Calculated properties

Calculations on a Ga atom (bonded to 5 O; 2.55 Å from the defect) at an O vacancy holding one H (charge +1; as H on metal; the missing O was bonded to 1 In, 1 Ga and 1 Zn; nearest metals Zn at 1.8 Å, In at 2.0 Å, Ga at 2.5 Å, Ga at 3.3 Å and In at 3.7 Å) in melt-quenched amorphous InGaZnO₄ (quench rate 3 K/ps) with r2SCAN (remark: not checked against measurements; a learned potential made the glass; without the cell's charged background, about 0.2 eV higher per unit of positive charge; with the core hole its sign may differ) yield an initial-state Ga 1s binding energy relative to the average for gallium in the defect-free film of 0.12 eV and an initial-state chemical shift of the Ga 1s XPS binding energy from the same atom's defect-free value of 0.24 eV.
Calculations on a Ga atom (bonded to 4 O; 3.95 Å from the defect) at an O vacancy (charge 0; the missing O was bonded to 1 Ga and 2 Zn; nearest metals Ga at 1.5 Å, Zn at 1.6 Å, Zn at 2.5 Å, Ga at 3.2 Å and Ga at 3.5 Å) in amorphous Ga-Zn-O with Ga:Zn = 5:1 with r2SCAN (remark: not checked against measurements; a learned potential made the glass; with the core hole its sign may differ) yield an initial-state Ga 1s binding energy relative to the average for gallium in the defect-free film of 0.32 eV and an initial-state chemical shift of the Ga 1s XPS binding energy from the same atom's defect-free value of -0.06 eV.
Calculations on a Ga atom (neighbours O at 1.83, 1.84 and 1.88 Å; H at 1.62 Å; nearest metal Ga at 3.02 Å; 1.62 Å from the defect) at an O vacancy holding one H (charge +1; as H on metal; the missing O was bonded to 1 In and 2 Ga; nearest metals Ga at 1.8 Å, In at 1.9 Å, Ga at 2.8 Å, Ga at 3.3 Å and Ga at 3.4 Å) in amorphous In-Ga-Zn-O (In:Ga:Zn = 2:3:1) with r2SCAN (remark: not checked against measurements; a learned potential made the glass; without the cell's charged background, about 0.2 eV higher per unit of positive charge; with the core hole its sign may differ) yield an initial-state Ga 1s binding energy relative to the average for gallium in the defect-free film of 0.57 eV and an initial-state chemical shift of the Ga 1s XPS binding energy from the same atom's defect-free value of 0.48 eV.
With r2SCAN, we obtain for a Ga atom (bonded to 4 O; 2.99 Å from the defect) at an O vacancy holding one H (charge +1; as H on metal; the missing O was bonded to 4 Ga; nearest metals Ga at 1.9 Å, Ga at 2.1 Å, Ga at 2.5 Å, Ga at 2.7 Å and Ga at 3.0 Å) in amorphous In-Ga oxide (In:Ga = 1:5) (remark: not checked against measurements; a learned potential made the glass; the structure isn't a minimum in HSE06; includes a lasting rearrangement of the glass; without the cell's charged background, about 0.2 eV higher per unit of positive charge; with the core hole its sign may differ) an initial-state Ga 1s binding energy relative to the average for gallium in the defect-free film of -0.17 eV and an initial-state chemical shift of the Ga 1s XPS binding energy from the same atom's defect-free value of 0.04 eV.
Calculations on a Ga atom (bonded to 5 O; 3.44 Å from the defect) at interstitial H (charge -1; as H on metal; nearest metals In at 1.8 Å, In at 2.1 Å, In at 2.8 Å, Ga at 3.1 Å and In at 3.2 Å) in amorphous In-Ga-Zn oxide (In:Ga:Zn = 2:1:1) with r2SCAN (remark: not checked against measurements; a learned potential made the glass; usually not the lowest form at this charge; without the cell's charged background, about 0.2 eV higher per unit of positive charge; with the core hole its sign may differ) yield an initial-state Ga 1s binding energy relative to the average for gallium in the defect-free film of -0.09 eV and an initial-state chemical shift of the Ga 1s XPS binding energy from the same atom's defect-free value of -0.26 eV.
Calculations on a Ga atom (bonded to 4 O; 3.57 Å from the defect) at interstitial H (charge -1; as a hydroxyl; nearest metals Zn at 2.4 Å, In at 2.7 Å, In at 2.8 Å, In at 2.8 Å and Ga at 3.4 Å) in amorphous In-Ga-Zn-O (In:Ga:Zn = 4:2:3) with r2SCAN (remark: not checked against measurements; a learned potential made the glass; it may ionize in a larger cell; metals trap two of the electrons, and in HSE06 such forms are almost never as stable as charge +1; includes a lasting rearrangement of the glass; without the cell's charged background, about 0.2 eV higher per unit of positive charge; with the core hole its sign may differ) yield an initial-state Ga 1s binding energy relative to the average for gallium in the defect-free film of 0.34 eV and an initial-state chemical shift of the Ga 1s XPS binding energy from the same atom's defect-free value of 0.23 eV.
With r2SCAN, we obtain for a Ga atom (bonded to 4 O; 2.72 Å from the defect) at interstitial H (charge -1; as H on metal; nearest metals In at 1.8 Å, Zn at 2.0 Å, Ga at 2.7 Å, In at 2.8 Å and Zn at 2.9 Å) in amorphous In-Ga-Zn-O (In:Ga:Zn = 3:1:2) (remark: not checked against measurements; a learned potential made the glass; usually not the lowest form at this charge; includes a lasting rearrangement of the glass; without the cell's charged background, about 0.2 eV higher per unit of positive charge; with the core hole its sign may differ) an initial-state Ga 1s binding energy relative to the average for gallium in the defect-free film of -0.18 eV and an initial-state chemical shift of the Ga 1s XPS binding energy from the same atom's defect-free value of -0.07 eV.
Calculations on a Ga atom (bonded to 4 O; 2.72 Å from the defect) at interstitial H (charge -1; as a hydroxyl; nearest metals Ga at 2.7 Å, Zn at 2.7 Å, In at 2.8 Å, In at 3.0 Å and In at 3.2 Å) in amorphous In-Ga-Zn-O (In:Ga:Zn = 10:1:1) with r2SCAN (remark: not checked against measurements; a learned potential made the glass; it may ionize in a larger cell; metals trap two of the electrons, and in HSE06 such forms are almost never as stable as charge +1; includes a lasting rearrangement of the glass; without the cell's charged background, about 0.2 eV higher per unit of positive charge; with the core hole its sign may differ) yield an initial-state Ga 1s binding energy relative to the average for gallium in the defect-free film of -0.38 eV and an initial-state chemical shift of the Ga 1s XPS binding energy from the same atom's defect-free value of -0.26 eV.
With r2SCAN, we obtain for a Ga atom (neighbours O at 1.79, 1.84, 1.86 and 1.92 Å; nearest metal Ga at 2.86 Å; 3.55 Å from the defect) at an O vacancy (charge +2; the missing O was bonded to 3 Ga; nearest metals Ga at 2.0 Å, Ga at 2.5 Å, Ga at 3.1 Å, Ga at 3.5 Å and Ga at 3.5 Å) in amorphous Ga-Zn-O with Ga:Zn = 2:1 (remark: not checked against measurements; a learned potential made the glass; without the cell's charged background, about 0.2 eV higher per unit of positive charge; with the core hole its sign may differ) an initial-state Ga 1s binding energy relative to the average for gallium in the defect-free film of 0.06 eV and an initial-state chemical shift of the Ga 1s XPS binding energy from the same atom's defect-free value of -0.31 eV.
With r2SCAN, we obtain for a Ga atom (bonded to 4 O; to 5 O without the defect; 2.32 Å from the defect) at an O vacancy (charge +2; the missing O was bonded to 2 Ga and 1 Zn; nearest metals Ga at 2.0 Å, Ga at 2.3 Å, Ga at 2.6 Å, Zn at 2.7 Å and In at 3.4 Å) in amorphous In-Ga-Zn oxide (In:Ga:Zn = 1:4:1) (remark: not checked against measurements; a learned potential made the glass; includes a lasting rearrangement of the glass; without the cell's charged background, about 0.2 eV higher per unit of positive charge; with the core hole its sign may differ) an initial-state Ga 1s binding energy relative to the average for gallium in the defect-free film of 0.25 eV and an initial-state chemical shift of the Ga 1s XPS binding energy from the same atom's defect-free value of 0.28 eV.
Calculations on a Ga atom (bonded to 4 O; 2.92 Å from the defect) at an O vacancy holding one H (charge -1; as H on metal; the missing O was bonded to 1 Ga and 2 Zn; nearest metals Ga at 1.8 Å, Zn at 1.9 Å, Zn at 2.5 Å, Ga at 2.9 Å and Zn at 3.4 Å) in amorphous In-Ga-Zn oxide (In:Ga:Zn = 1:3:6) with r2SCAN (remark: not checked against measurements; a learned potential made the glass; it may ionize in a larger cell; metals trap two of the electrons, and in HSE06 such forms are almost never as stable as charge +1; without the cell's charged background, about 0.2 eV higher per unit of positive charge; with the core hole its sign may differ) yield an initial-state Ga 1s binding energy relative to the average for gallium in the defect-free film of -0.28 eV and an initial-state chemical shift of the Ga 1s XPS binding energy from the same atom's defect-free value of 0.06 eV.
With r2SCAN, we obtain for a Ga atom (bonded to 4 O; 3.62 Å from the defect) at an O vacancy holding two H (charge 0; as two H on metals; the missing O was bonded to 2 Ga; nearest metals Ga at 1.7 Å, Ga at 1.9 Å, Ga at 2.6 Å, In at 3.4 Å and In at 3.5 Å) in amorphous In-Ga-O with In:Ga = 1:2 (remark: not checked against measurements; a learned potential made the glass; includes a lasting rearrangement of the glass; with the core hole its sign may differ) an initial-state Ga 1s binding energy relative to the average for gallium in the defect-free film of 0.46 eV and an initial-state chemical shift of the Ga 1s XPS binding energy from the same atom's defect-free value of 0.11 eV.
Calculations on a Ga atom (bonded to 4 O; 2.87 Å from the defect) at an O vacancy holding one H (charge -1; as H on metal; the missing O was bonded to 2 Ga and 1 Zn; nearest metals Ga at 1.6 Å, Zn at 1.7 Å, Ga at 1.9 Å, Ga at 2.9 Å and Zn at 3.4 Å) in amorphous In-Ga-Zn-O (In:Ga:Zn = 1:3:2) with r2SCAN (remark: not checked against measurements; a learned potential made the glass; it may ionize in a larger cell; metals trap two of the electrons, and in HSE06 such forms are almost never as stable as charge +1; without the cell's charged background, about 0.2 eV higher per unit of positive charge; with the core hole its sign may differ) yield an initial-state Ga 1s binding energy relative to the average for gallium in the defect-free film of -0.15 eV and an initial-state chemical shift of the Ga 1s XPS binding energy from the same atom's defect-free value of -0.07 eV.
Calculations on a Ga atom (neighbours O at 1.95, 1.98, 1.99, 1.99 and 2.01 Å; H at 1.75 Å; nearest metal In at 2.97 Å; 1.75 Å from the defect) at an O vacancy holding one H (charge -1; as H on metal; the missing O was bonded to 2 In and 1 Ga; nearest metals Ga at 1.5 Å, In at 2.0 Å, In at 2.6 Å, In at 3.2 Å and Ga at 3.2 Å) in amorphous In-Ga-O with In:Ga = 2:1 with r2SCAN (remark: not checked against measurements; a learned potential made the glass; it may ionize in a larger cell; metals trap two of the electrons, and in HSE06 such forms are almost never as stable as charge +1; without the cell's charged background, about 0.2 eV higher per unit of positive charge; with the core hole its sign may differ) yield an initial-state Ga 1s binding energy relative to the average for gallium in the defect-free film of -0.19 eV and an initial-state chemical shift of the Ga 1s XPS binding energy from the same atom's defect-free value of -0.13 eV.
With r2SCAN, we obtain for a Ga atom (bonded to 4 O; 2.50 Å from the defect) at interstitial H (charge -1; as a hydroxyl; nearest metals Zn at 2.4 Å, Ga at 2.5 Å, Ga at 2.6 Å, Zn at 2.6 Å and Ga at 2.9 Å) in amorphous Ga-Zn-O with Ga:Zn = 1:1 (remark: not checked against measurements; a learned potential made the glass; metals trap two of the electrons; without the cell's charged background, about 0.2 eV higher per unit of positive charge; with the core hole its sign may differ) an initial-state Ga 1s binding energy relative to the average for gallium in the defect-free film of 0.18 eV and an initial-state chemical shift of the Ga 1s XPS binding energy from the same atom's defect-free value of -0.25 eV.
Calculations on a Ga atom (neighbours O at 1.84, 1.89 and 1.91 Å; H at 1.55 Å; nearest metal Zn at 2.95 Å; 1.55 Å from the defect) at an O vacancy holding one H (charge +1; as H on metal; the missing O was bonded to 1 In and 2 Ga; nearest metals Ga at 1.8 Å, Ga at 2.2 Å, In at 3.3 Å, In at 3.4 Å and Ga at 3.5 Å) in amorphous In-Ga-Zn-O (In:Ga:Zn = 1:2:1) with r2SCAN (remark: not checked against measurements; a learned potential made the glass; without the cell's charged background, about 0.2 eV higher per unit of positive charge; with the core hole its sign may differ) yield an initial-state Ga 1s binding energy relative to the average for gallium in the defect-free film of -0.06 eV and an initial-state chemical shift of the Ga 1s XPS binding energy from the same atom's defect-free value of -0.01 eV.
With r2SCAN, we obtain for a Ga atom (bonded to 4 O; 3.34 Å from the defect) at an O vacancy holding one H (charge +1; as H on metal; the missing O was bonded to 1 Ga and 3 Zn; nearest metals Ga at 1.8 Å, Zn at 2.3 Å, Zn at 2.4 Å, Zn at 2.5 Å and Zn at 3.6 Å) in amorphous Ga-Zn-O with Ga:Zn = 1:2 (remark: not checked against measurements; a learned potential made the glass; without the cell's charged background, about 0.2 eV higher per unit of positive charge; with the core hole its sign may differ) an initial-state Ga 1s binding energy relative to the average for gallium in the defect-free film of 0.20 eV and an initial-state chemical shift of the Ga 1s XPS binding energy from the same atom's defect-free value of -0.10 eV.
Calculations on a Ga atom (with a share of the trapped electrons; neighbours O at 1.91, 1.93 and 1.98 Å; nearest metal Ga at 2.45 Å; 2.26 Å from the defect) at an O vacancy holding one H (charge -1; as H on metal; the missing O was bonded to 2 In and 2 Ga; nearest metals Ga at 2.3 Å, In at 2.3 Å, Ga at 2.5 Å, In at 2.7 Å and Ga at 2.8 Å) in amorphous In-Ga-O with In:Ga = 1:1 with r2SCAN (remark: not checked against measurements; a learned potential made the glass; it may ionize in a larger cell; metals trap two of the electrons, and in HSE06 such forms are almost never as stable as charge +1; without the cell's charged background, about 0.2 eV higher per unit of positive charge; with the core hole its sign may differ) yield an initial-state Ga 1s binding energy relative to the average for gallium in the defect-free film of -0.48 eV and an initial-state chemical shift of the Ga 1s XPS binding energy from the same atom's defect-free value of -0.35 eV.
With r2SCAN, we obtain for a Ga atom (bonded to 4 O; 3.69 Å from the defect) at an O vacancy with one H 3.2 Å away (charge -1; as H on metal; the missing O was bonded to 1 In, 1 Ga and 2 Zn; the metals nearest to the vacant site are Ga at 1.5 Å, In at 1.9 Å, Zn at 2.2 Å, In at 3.0 Å and In at 3.6 Å) in amorphous In-Ga-Zn-O (In:Ga:Zn = 2:1:2) (remark: not checked against measurements; a learned potential made the glass; metals trap two of the electrons, and in HSE06 such forms are almost never as stable as charge +1; without the cell's charged background, about 0.2 eV higher per unit of positive charge; with the core hole its sign may differ) an initial-state Ga 1s binding energy relative to the average for gallium in the defect-free film of -0.24 eV and an initial-state chemical shift of the Ga 1s XPS binding energy from the same atom's defect-free value of -0.07 eV.
Calculations on a Ga atom (bonded to 5 O; to 4 O without the defect; 3.47 Å from the defect) at an O vacancy holding two H (charge 0; as two H on metals; the missing O was bonded to 4 Zn; nearest metals Zn at 1.9 Å, Zn at 1.9 Å, Zn at 1.9 Å, Zn at 2.2 Å and Ga at 3.5 Å) in amorphous In-Ga-Zn-O (In:Ga:Zn = 5:1:6) with r2SCAN (remark: not checked against measurements; a learned potential made the glass; with the core hole its sign may differ) yield an initial-state Ga 1s binding energy relative to the average for gallium in the defect-free film of -0.29 eV and an initial-state chemical shift of the Ga 1s XPS binding energy from the same atom's defect-free value of -0.11 eV.
With r2SCAN, we obtain for a Ga atom (bonded to 4 O; 2.94 Å from the defect) at an O vacancy (charge +2; the missing O was bonded to 4 Zn; nearest metals Zn at 1.9 Å, Zn at 2.0 Å, Zn at 2.3 Å, Zn at 2.4 Å and Ga at 2.9 Å) in amorphous Ga-Zn-O with Ga:Zn = 1:5 (remark: not checked against measurements; a learned potential made the glass; without the cell's charged background, about 0.2 eV higher per unit of positive charge; with the core hole its sign may differ) an initial-state Ga 1s binding energy relative to the average for gallium in the defect-free film of -0.42 eV and an initial-state chemical shift of the Ga 1s XPS binding energy from the same atom's defect-free value of -0.08 eV.
With r2SCAN, we obtain for a Ga atom (bonded to 4 O; to 5 O without the defect; 2.30 Å from the defect) at an O vacancy (charge +2; the missing O was bonded to 1 In and 2 Ga; nearest metals In at 2.3 Å, Ga at 2.3 Å, Ga at 2.4 Å, In at 2.9 Å and In at 3.4 Å) in amorphous In-Ga-Zn oxide (In:Ga:Zn = 3:2:1) (remark: not checked against measurements; a learned potential made the glass; includes a lasting rearrangement of the glass; without the cell's charged background, about 0.2 eV higher per unit of positive charge; with the core hole its sign may differ) an initial-state Ga 1s binding energy relative to the average for gallium in the defect-free film of 0.36 eV and an initial-state chemical shift of the Ga 1s XPS binding energy from the same atom's defect-free value of 0.46 eV.
With r2SCAN, we obtain for a Ga atom (bonded to 4 O; to 5 O without the defect; 2.39 Å from the defect) at an O vacancy holding two H (charge +2; as one H on metal and a hydroxyl; the missing O was bonded to 2 In and 2 Ga; nearest metals Ga at 1.8 Å, In at 2.4 Å, Ga at 2.4 Å, In at 2.4 Å and Ga at 3.4 Å) in amorphous In-Ga oxide (In:Ga = 3:1) (remark: not checked against measurements; a learned potential made the glass; without the cell's charged background, about 0.2 eV higher per unit of positive charge; with the core hole its sign may differ) an initial-state Ga 1s binding energy relative to the average for gallium in the defect-free film of 0.60 eV and an initial-state chemical shift of the Ga 1s XPS binding energy from the same atom's defect-free value of 0.35 eV.